Relaxed structures from a DFT study of the As vacancy at the As core of the Frank partial of vacancy type in GaAs (F-43m)

They can include metastable forms and reference structures, such as a clean host or a free molecule. Learned potentials proposed many of the starting structures, and made any amorphous part.

The defect in the dipole's cell (As307Ga308, charge -3), relaxed in r2SCAN:
615
Lattice="21.3215 -21.2769 -1.8854 20.0624 21.2769 1.9412 0 0 16.0337" pbc="T T T"
Ga 10.275 -3.603 -0.058
Ga 26.365 -11.082 0.026
As 26.328 -8.609 0.043
Ga 28.562 -7.603 0.027
Ga 7.868 -6.644 0.04
As 28.515 -5.193 0.037
As 14.848 -4.946 0.047
Ga 24.025 -4.554 0.047
As 7.911 -4.187 0.024
Ga 3.345 -2.982 0.03
As 24.106 -2.115 0.04
Ga 29.543 -1.69 0.045
Ga 26.366 -1.224 0.027
As 3.476 -0.51 0.042
As 19.106 -18.339 0.094
Ga 21.498 -17.585 0.095
As 21.621 -15.122 0.073
Ga 24.002 -14.363 0.054
Ga 16.966 -14.098 0.079
As 24.023 -11.893 0.054
As 17.024 -11.632 0.07
Ga 19.376 -10.951 0.067
Ga 12.443 -10.399 0.077
As 19.4 -8.499 0.06
As 12.457 -7.947 0.084
Ga 21.728 -7.764 0.056
Ga 14.824 -7.377 0.052
As 33.079 -7.424 0.057
Ga 35.278 -6.248 0.069
As 21.722 -5.315 0.051
Ga 17.194 -4.318 0.054
Ga 30.559 -3.87 0.053
As 35.282 -3.719 0.064
Ga 37.638 -2.844 0.063
As 17.238 -1.9 0.064
Ga 19.553 -1.168 0.054
Ga 12.667 -0.572 0.062
As 37.709 -0.347 0.052
As 12.561 1.766 0.77
Ga 7.393 3.478 1.917
As 9.547 10.083 1.925
Ga 11.705 11.355 1.948
Ga 27.513 -14.339 2.047
As 25.168 -5.33 2.05
As 11.326 -4.476 2.048
Ga 27.42 -4.382 2.044
As 4.489 -3.867 2.033
Ga 6.872 -3.202 2.036
As 20.688 -2.018 2.05
As 27.727 -1.947 2.042
As 13.692 -1.696 2.041
Ga 22.995 -1.254 2.047
Ga 16.067 -1.051 2.049
As 7.121 -0.725 2.023
As 34.067 -0.293 2.047
Ga 4.793 0.292 2.017
Ga 31.876 1.001 2.035
As 22.986 1.176 2.037
As 16.24 1.339 2.043
Ga 25.292 1.954 2.032
Ga 18.506 2.108 2.038
As 4.946 2.785 1.998
As 32.16 3.484 2.024
Ga 34.545 4.04 2.027
As 25.298 4.361 2.022
As 18.507 4.536 2.007
Ga 27.643 4.928 2.021
Ga 13.941 5.283 2.022
Ga 20.798 5.301 2.011
As 7.446 6.11 1.992
As 34.667 6.525 2.015
As 27.732 7.36 2.007
Ga 9.532 7.616 2.004
As 14.155 7.701 1.99
As 20.847 7.741 1.997
Ga 30.111 7.865 2.01
Ga 23.158 8.474 2
Ga 16.356 8.618 1.992
As 30.136 10.32 2
As 23.192 10.916 1.988
As 16.337 11.058 1.975
Ga 25.53 11.596 1.991
Ga 18.628 11.878 1.98
As 25.566 14.039 1.978
As 18.646 14.332 1.967
Ga 20.979 15.1 1.972
As 21.038 17.556 1.961
As 22.674 -18.414 2.106
Ga 17.943 -17.486 2.097
As 25.148 -15.167 2.08
As 18.086 -15.007 2.082
Ga 20.457 -14.282 2.079
As 20.514 -11.817 2.07
As 27.519 -11.815 2.062
As 13.565 -11.333 2.071
Ga 22.863 -11.063 2.061
Ga 15.92 -10.711 2.073
Ga 29.71 -10.584 2.058
As 22.871 -8.6 2.059
As 15.938 -8.26 2.067
As 29.771 -8.119 2.063
Ga 25.188 -7.789 2.05
As 8.967 -7.571 2.051
Ga 18.288 -7.62 2.065
Ga 11.315 -6.954 2.056
Ga 31.905 -6.764 2.065
As 18.303 -5.182 2.059
Ga 20.62 -4.457 2.057
As 31.891 -4.249 2.061
Ga 13.733 -4.088 2.054
Ga 34.055 -2.924 2.061
Ga 38.951 0.457 2.055
Ga 11.531 5.034 2.11
As 12.682 1.63 3.267
Ga 10.873 3.398 3.853
As 10.915 6.921 3.868
Ga 12.884 8.339 3.943
As 19.963 20.874 3.949
As 12.46 -7.934 4.036
Ga 3.348 -2.97 4.028
As 17.239 -1.893 4.037
Ga 29.538 -1.691 4.026
Ga 19.554 -1.161 4.041
As 3.483 -0.49 4
Ga 1.155 0.391 3.998
As 30.535 0.506 4.043
Ga 35.36 0.525 4.042
As 26.397 1.152 4.047
Ga 21.852 2.019 4.04
Ga 15.001 2.166 3.955
As 8.476 2.586 4.005
As 35.62 3.057 4.035
Ga 3.753 3.631 3.986
As 28.736 4.121 4.044
As 21.902 4.453 4.025
Ga 31.125 4.484 4.04
As 15.151 4.553 4.003
Ga 24.209 5.191 4.04
Ga 17.411 5.354 4.026
As 31.222 6.94 4.02
Ga 33.589 7.485 4.023
As 24.275 7.62 4.006
As 17.462 7.79 4.003
Ga 26.614 8.273 3.991
Ga 19.745 8.584 4.012
As 26.651 10.705 3.989
As 12.919 10.768 3.961
As 19.76 11.034 3.988
Ga 29.025 11.25 4
Ga 15.146 11.797 3.974
Ga 22.079 11.789 3.992
As 22.12 14.242 3.979
As 15.159 14.275 3.963
Ga 24.47 14.949 3.986
Ga 17.471 15.138 3.969
As 17.503 17.607 3.957
Ga 19.87 18.398 3.962
As 19.106 -18.34 4.106
Ga 21.498 -17.588 4.11
As 21.604 -15.124 4.093
Ga 23.972 -14.36 4.088
Ga 16.969 -14.103 4.086
As 23.999 -11.891 4.079
As 17.028 -11.638 4.075
Ga 26.325 -11.067 4.069
Ga 19.382 -10.954 4.078
Ga 12.45 -10.387 4.058
As 26.313 -8.598 4.067
As 19.404 -8.502 4.069
Ga 21.734 -7.768 4.067
Ga 28.537 -7.575 4.069
Ga 14.825 -7.361 4.076
As 33.08 -7.435 4.076
Ga 7.869 -6.64 4.06
Ga 35.279 -6.252 4.078
As 21.727 -5.319 4.06
As 28.503 -5.174 4.063
As 14.844 -4.926 4.075
Ga 24.032 -4.56 4.059
Ga 17.194 -4.312 4.061
As 7.908 -4.177 4.06
Ga 30.557 -3.869 4.065
As 35.28 -3.722 4.064
Ga 37.636 -2.845 4.072
As 24.109 -2.121 4.054
Ga 26.37 -1.231 4.055
Ga 12.685 -0.67 4.059
As 37.707 -0.347 4.058
Ga 8.209 0.105 4.12
As 19.554 1.27 4.068
Ga 10.276 -3.623 4.152
As 10.346 -1.203 4.778
Ga 28.612 1.831 4.801
Ga 9.599 7.45 5.829
As 7.401 6.156 5.931
As 9.585 9.97 5.913
Ga 29.741 -10.639 6.049
As 4.468 -3.863 6.039
Ga 4.661 0.331 6.024
Ga 31.935 0.88 6.044
As 22.941 1.166 6.042
Ga 25.219 1.913 6.039
As 4.943 2.812 5.999
As 32.157 3.42 6.032
Ga 7.377 3.594 5.995
Ga 34.532 4.029 6.038
As 25.335 4.343 6.028
Ga 13.847 5.098 5.978
Ga 27.666 5.062 6.025
Ga 20.801 5.29 6.038
As 34.668 6.516 6.029
As 27.718 7.458 6.015
As 14.012 7.555 5.956
As 20.868 7.733 6.012
Ga 30.115 7.885 6.017
Ga 16.258 8.518 5.995
Ga 23.174 8.478 6.012
As 30.145 10.335 6.007
As 23.199 10.918 5.997
As 16.296 10.988 5.979
Ga 11.695 11.342 5.959
Ga 25.541 11.58 6.001
Ga 18.596 11.842 5.987
As 25.572 14.03 5.992
As 18.631 14.307 5.975
Ga 20.969 15.09 5.979
As 21.038 17.552 5.967
As 22.687 -18.412 6.119
Ga 17.94 -17.484 6.106
As 25.166 -15.164 6.095
As 18.086 -15.005 6.097
Ga 20.458 -14.281 6.102
Ga 27.538 -14.337 6.072
As 20.514 -11.816 6.089
As 27.526 -11.821 6.076
As 13.555 -11.312 6.076
Ga 22.863 -11.062 6.092
Ga 15.919 -10.726 6.078
As 22.87 -8.599 6.078
As 15.941 -8.282 6.067
As 29.785 -8.16 6.061
Ga 25.187 -7.791 6.081
As 8.986 -7.581 6.059
Ga 18.287 -7.624 6.071
Ga 11.369 -7.084 6.067
Ga 31.9 -6.765 6.077
As 25.169 -5.331 6.069
As 18.299 -5.187 6.063
As 11.413 -4.658 6.061
Ga 20.616 -4.462 6.062
Ga 27.419 -4.377 6.073
As 31.892 -4.245 6.071
Ga 13.741 -3.977 6.065
Ga 6.835 -3.175 6.056
Ga 34.073 -2.939 6.071
As 20.66 -2.025 6.055
As 27.747 -1.945 6.06
As 13.837 -1.528 6.067
Ga 22.973 -1.263 6.053
Ga 16.191 -1.009 6.053
As 6.913 -0.656 6.071
As 34.128 -0.323 6.056
Ga 38.956 0.455 6.064
As 16.036 1.392 6.067
Ga 18.371 2.122 6.051
As 11.994 3.506 6.111
As 18.503 4.545 6.05
As 10.373 -1.187 7.31
Ga 28.612 1.832 7.274
Ga 8.321 0.218 7.938
As 10.707 6.921 7.886
As 14.849 -4.945 8.045
As 7.918 -4.184 8.037
Ga 10.279 -3.611 7.962
Ga 3.351 -2.966 8.043
Ga 26.363 -1.223 8.045
Ga 1.156 0.393 8.035
As 30.533 0.509 8.043
As 26.397 1.158 8.035
As 19.558 1.264 8.028
Ga 21.856 2.015 8.046
As 8.594 2.806 8.012
As 35.62 3.054 8.043
Ga 3.774 3.635 8.007
As 28.737 4.128 8.011
Ga 10.773 4.396 8.036
As 21.913 4.449 8.04
As 15.07 4.54 8.044
Ga 31.127 4.485 8.02
Ga 24.217 5.189 8.018
As 31.223 6.941 8.019
Ga 33.586 7.5 8.025
As 24.276 7.619 8.021
As 17.447 7.781 8
Ga 12.848 8.215 7.957
Ga 26.615 8.269 8.038
Ga 19.737 8.577 8.004
As 12.888 10.683 7.962
As 26.65 10.7 8.016
As 19.755 11.027 7.992
Ga 29.022 11.244 8.011
Ga 15.118 11.76 7.975
Ga 22.076 11.785 7.997
As 22.114 14.24 7.986
As 15.147 14.251 7.97
Ga 24.463 14.949 7.987
Ga 17.463 15.127 7.975
As 17.502 17.601 7.965
Ga 19.873 18.399 7.969
As 19.984 20.876 7.958
As 19.105 -18.338 8.11
Ga 21.496 -17.583 8.115
As 21.628 -15.12 8.108
Ga 24.013 -14.359 8.12
Ga 16.967 -14.097 8.099
As 24.026 -11.892 8.1
As 17.024 -11.632 8.088
Ga 26.371 -11.09 8.117
Ga 19.377 -10.951 8.089
Ga 12.445 -10.398 8.091
As 26.33 -8.615 8.086
As 19.4 -8.499 8.078
As 12.459 -7.945 8.097
Ga 21.728 -7.764 8.079
Ga 28.566 -7.616 8.087
Ga 14.826 -7.377 8.06
As 33.08 -7.449 8.079
Ga 7.872 -6.647 8.055
Ga 35.276 -6.262 8.089
As 21.721 -5.315 8.069
As 28.519 -5.203 8.071
Ga 24.024 -4.555 8.068
Ga 17.195 -4.316 8.066
Ga 30.558 -3.872 8.077
As 35.281 -3.729 8.081
Ga 37.635 -2.849 8.081
As 24.104 -2.116 8.057
As 17.237 -1.896 8.075
Ga 29.542 -1.692 8.064
Ga 19.553 -1.167 8.069
Ga 12.702 -0.597 8.062
As 3.487 -0.484 8.051
As 37.705 -0.351 8.069
Ga 35.359 0.523 8.068
Ga 17.353 5.347 8.051
Ga 14.947 2.138 8.172
As 12.594 1.733 8.81
Ga 9.502 7.543 9.888
As 4.503 -3.856 10.042
Ga 6.891 -3.181 10.037
As 13.705 -1.725 10.048
As 7.162 -0.681 10.011
Ga 4.808 0.298 10.028
Ga 25.292 1.955 10.049
As 4.97 2.795 10.021
Ga 7.401 3.548 10.031
As 32.16 3.484 10.04
Ga 34.545 4.04 10.043
As 25.304 4.361 10.037
As 18.499 4.531 10.049
Ga 27.648 4.927 10.037
Ga 20.794 5.3 10.038
As 7.399 6.133 9.974
As 34.668 6.525 10.032
As 27.735 7.359 10.025
As 14.075 7.669 9.982
As 20.844 7.739 10.02
Ga 30.114 7.864 10.026
Ga 23.157 8.474 10.02
Ga 16.319 8.582 9.996
As 9.558 10.018 9.976
As 30.14 10.318 10.015
As 23.193 10.917 10.006
As 16.312 11.029 9.985
Ga 11.708 11.322 9.971
Ga 25.532 11.597 10.008
Ga 18.612 11.86 9.993
As 25.569 14.041 9.993
As 18.639 14.319 9.982
Ga 20.976 15.097 9.988
As 21.042 17.557 9.978
As 22.677 -18.417 10.115
Ga 17.942 -17.485 10.114
As 25.216 -15.176 10.127
As 18.086 -15.007 10.103
Ga 20.459 -14.283 10.106
As 20.511 -11.817 10.093
As 27.59 -11.849 10.124
As 13.564 -11.333 10.086
Ga 22.86 -11.062 10.096
Ga 15.918 -10.709 10.088
As 22.869 -8.599 10.083
As 15.935 -8.258 10.081
As 29.802 -8.186 10.091
Ga 25.187 -7.788 10.083
As 8.969 -7.578 10.065
Ga 18.285 -7.619 10.08
Ga 11.316 -6.96 10.071
Ga 31.903 -6.783 10.09
As 25.166 -5.329 10.071
As 18.3 -5.181 10.073
As 11.327 -4.481 10.068
Ga 20.617 -4.455 10.072
Ga 27.417 -4.377 10.065
As 31.896 -4.263 10.075
Ga 13.738 -4.115 10.059
Ga 34.055 -2.929 10.077
As 20.685 -2.018 10.065
As 27.725 -1.943 10.058
Ga 22.993 -1.253 10.062
Ga 16.076 -1.06 10.071
As 34.066 -0.295 10.063
Ga 38.948 0.458 10.069
Ga 31.877 1.001 10.051
As 22.986 1.175 10.052
As 16.247 1.333 10.059
Ga 18.514 2.101 10.056
Ga 13.98 5.264 10.093
Ga 27.63 -14.379 10.151
Ga 29.84 -10.678 10.211
As 11.57 4.753 10.457
As 12.754 1.485 11.327
As 10.86 6.793 11.761
Ga 3.343 -2.985 12.036
Ga 29.542 -1.693 12.038
As 3.474 -0.511 11.993
Ga 1.153 0.388 12.005
Ga 15.038 2.137 11.997
As 8.553 2.554 12.044
Ga 3.76 3.622 12.016
As 21.913 4.449 12.039
As 31.223 6.94 12.037
Ga 33.588 7.485 12.038
As 24.277 7.619 12.022
As 17.422 7.781 12.022
Ga 12.872 8.278 11.985
Ga 26.616 8.272 12.007
Ga 19.719 8.576 12.024
As 12.89 10.73 11.995
As 26.651 10.704 12.005
As 19.748 11.028 12.004
Ga 29.026 11.244 12.015
Ga 15.123 11.764 11.989
Ga 22.072 11.786 12.007
As 22.12 14.243 11.994
As 15.153 14.252 11.979
Ga 24.474 14.954 11.999
Ga 17.464 15.125 11.984
As 17.5 17.598 11.972
Ga 19.866 18.393 11.976
As 19.957 20.87 11.961
As 19.108 -18.34 12.12
Ga 21.5 -17.59 12.124
As 21.622 -15.126 12.11
Ga 24.004 -14.37 12.115
Ga 16.964 -14.102 12.102
As 24.014 -11.898 12.097
As 17.021 -11.636 12.092
Ga 26.353 -11.091 12.096
Ga 19.374 -10.952 12.094
Ga 12.449 -10.389 12.074
As 26.325 -8.612 12.084
As 19.398 -8.5 12.085
As 12.459 -7.938 12.053
Ga 21.727 -7.764 12.084
Ga 28.552 -7.586 12.075
Ga 14.824 -7.365 12.093
As 33.1 -7.426 12.091
Ga 7.865 -6.651 12.068
Ga 35.286 -6.247 12.094
As 21.721 -5.315 12.076
As 28.507 -5.182 12.071
As 14.842 -4.931 12.093
Ga 24.025 -4.554 12.074
Ga 17.192 -4.318 12.078
As 7.903 -4.19 12.062
Ga 30.559 -3.873 12.074
As 35.285 -3.719 12.079
Ga 37.638 -2.843 12.087
As 24.105 -2.116 12.07
As 17.24 -1.9 12.059
Ga 19.555 -1.165 12.059
Ga 26.367 -1.227 12.07
Ga 12.688 -0.797 12.103
As 37.708 -0.346 12.073
Ga 8.227 0.082 12.136
As 30.537 0.506 12.06
Ga 35.36 0.525 12.057
As 26.397 1.154 12.062
As 19.556 1.265 12.087
Ga 21.855 2.015 12.057
As 35.62 3.057 12.051
As 28.739 4.12 12.061
As 15.095 4.53 12.101
Ga 31.127 4.483 12.057
Ga 24.217 5.19 12.054
Ga 17.375 5.344 12.06
Ga 10.27 -3.648 12.18
Ga 11.069 3.071 12.171
As 10.338 -1.239 12.819
Ga 28.613 1.83 12.818
Ga 29.839 -10.675 13.946
As 6.878 -0.719 14.047
Ga 4.627 0.269 14.03
As 4.902 2.727 14.006
As 32.157 3.42 14.05
As 25.339 4.342 14.044
Ga 27.669 5.061 14.042
Ga 20.806 5.289 14.042
As 7.509 5.889 14
As 34.664 6.516 14.045
As 27.718 7.457 14.031
As 13.975 7.561 14.018
As 20.858 7.732 14.02
Ga 30.114 7.884 14.034
Ga 16.229 8.523 14.022
Ga 23.167 8.476 14.023
As 9.806 9.751 13.961
As 30.144 10.334 14.025
As 23.193 10.916 14.011
As 16.283 10.99 14.002
Ga 11.644 11.359 13.993
Ga 25.536 11.576 14.015
Ga 18.586 11.838 14.005
As 25.566 14.025 14.006
As 18.626 14.303 13.991
Ga 20.964 15.084 13.994
As 21.033 17.545 13.98
As 22.682 -18.418 14.131
Ga 17.941 -17.485 14.121
As 25.226 -15.181 14.098
As 18.082 -15.005 14.109
Ga 27.653 -14.391 14.094
Ga 20.453 -14.283 14.107
As 27.594 -11.854 14.065
As 20.509 -11.816 14.098
As 13.552 -11.312 14.094
Ga 22.856 -11.06 14.093
Ga 15.915 -10.724 14.096
As 22.868 -8.597 14.087
As 15.937 -8.28 14.088
As 29.802 -8.177 14.058
Ga 25.185 -7.784 14.079
As 8.98 -7.582 14.075
Ga 18.283 -7.624 14.089
Ga 11.365 -7.095 14.086
Ga 31.896 -6.762 14.08
As 25.167 -5.325 14.077
As 18.297 -5.188 14.083
As 11.411 -4.675 14.087
Ga 20.613 -4.461 14.08
Ga 27.418 -4.372 14.074
As 31.894 -4.24 14.082
Ga 13.741 -3.999 14.096
As 4.453 -3.882 14.053
Ga 6.82 -3.211 14.059
Ga 34.073 -2.937 14.084
As 20.661 -2.026 14.074
As 27.747 -1.941 14.07
As 13.836 -1.558 14.126
Ga 22.973 -1.263 14.07
Ga 16.187 -1.024 14.076
As 34.13 -0.322 14.072
Ga 38.959 0.456 14.078
Ga 31.937 0.88 14.06
As 22.942 1.165 14.061
As 16.044 1.377 14.109
Ga 25.22 1.913 14.056
Ga 18.376 2.116 14.071
Ga 7.333 3.388 14.102
Ga 34.531 4.029 14.055
As 18.512 4.539 14.055
Ga 13.725 5.112 14.057
Ga 10.082 5.909 14.052
As 11.541 3.931 14.355
As 10.329 -1.19 15.349
Ga 28.612 1.833 15.291
Ga 8.172 0.182 15.961
Ga 1.156 0.387 16.049
As 8.637 2.599 16.022
Ga 3.77 3.614 16.015
As 28.736 4.128 16.03
As 21.916 4.449 16.049
As 15.076 4.546 16.036
Ga 31.126 4.485 16.038
Ga 24.218 5.189 16.031
Ga 17.347 5.347 16.039
As 31.221 6.942 16.037
Ga 33.583 7.5 16.043
As 24.273 7.618 16.033
As 17.442 7.785 16.014
Ga 19.73 8.576 16.014
As 12.896 10.716 15.982
As 26.646 10.699 16.031
As 19.752 11.026 16.008
Ga 29.018 11.244 16.027
Ga 15.118 11.77 16.007
Ga 22.071 11.78 16.013
As 22.107 14.232 16.002
As 15.153 14.26 15.988
Ga 24.454 14.937 16.004
Ga 17.466 15.132 15.993
As 17.504 17.605 15.98
Ga 19.875 18.398 15.984
As 19.987 20.875 15.97
As 30.535 0.51 16.059
Ga 35.362 0.524 16.084
As 26.398 1.157 16.052
As 19.559 1.262 16.05
Ga 21.856 2.014 16.063
As 35.621 3.055 16.06
Ga 12.85 8.251 16.057
Ga 26.612 8.269 16.052
Ga 14.926 2.146 16.204
As 10.884 6.752 16.252
